With r2SCAN+rVV10, we obtain for the etch step (*O)4Si + H2O(g) → (*O)3Si(OH) + *OH (H2O breaking the Si-O back bond) on bare α-quartz SiO2(0001), closed by siloxane bridges (simulation box with 1.44 nm² in-plane area) a shift in the cell's outward dipole moment in the adsorbed-product state, referenced to the surface before the step of -0.03 e Å. With r2SCAN+rVV10, we obtain for the etch step (*N)3Si(NH2) + HF(g) → (*N)3SiF + NH3(g) (HF replacing NH2) on β-Si₃N₄(101̄0) (NH₂: 4.5 nm⁻², NH: 4.5 nm⁻²) (simulation box with 1.32 nm² in-plane area) (remark: the saddle covers only a later part of the step) a change in surface-normal dipole per cell at the TS vs. the pre-reaction surface (outward positive) of 0.29 e Å. Calculations on the etch step (*Si)SiF3 + H2O(g) → *SiH + SiF3(OH)(g) (H2O breaking the last Si-Si back bond; once the site has reacted with 2 HF) on (110)-oriented silicon in which every top surface atom carries one H atom (simulation box with 1.25 nm² in-plane area) with r2SCAN+rVV10 (remark: may include the relief of strain in an etched pit) yield a shift in the out-of-plane dipole per cell relative to the pre-step surface (positive toward vacuum, after reaction and loss of any volatile product) of 0.16 e Å. With r2SCAN+rVV10, we obtain for the reaction SiH3CH3(g) + H* → SiH2CH3* + H2(g) (exchange with a surface group; the two bonds swap partners) at a surface Ge atom next to Ge on H-terminated Si(001)-(2×1) (simulation box cross-sectional area: 2.36 nm2) an out-of-plane dipole moment change per cell from the starting surface to the transition state (outward positive) of 0.62 e Å, a Hirshfeld charge on the reacting Ge atom in the transition state of -0.07 e, a Hirshfeld charge on the reacting Si atom in the transition state of 0.38 e and a difference in surface-normal dipole per cell, reacted surface without any gaseous product minus the step's starting surface (positive towards the vacuum) of 0.18 e Å. With r2SCAN+rVV10, we obtain for the etch step (*Ge)2(*GeH)GeH + HBr(g) → (*Ge)2GeHBr + *GeH2 (HBr breaking the Ge-Ge dimer bond) on Ge(100)-(2×1), with one H on each dimer atom (1.28 nm² cell) a change in surface-normal dipole per cell at the TS vs. the pre-reaction surface (outward positive) of -0.56 e Å, a Hirshfeld charge on the reacting Br atom at the transition state of -0.28 e, a Hirshfeld charge on the reacting H atom at the transition state of -0.04 e and a shift in the cell's outward dipole moment in the adsorbed-product state, referenced to the surface before the step of -0.19 e Å. With r2SCAN+rVV10, we obtain for the etch step *Al + *NH2 + HBr(g) → *Al-Br + NH3(g) (HBr turning NH2 into NH3) on AlN(10-10), with one NH2 on each top Al and one H on each top N (0.93 nm² cell) a shift in the out-of-plane dipole per cell relative to the pre-step surface (positive toward vacuum, after reaction and loss of any volatile product) of -0.27 e Å.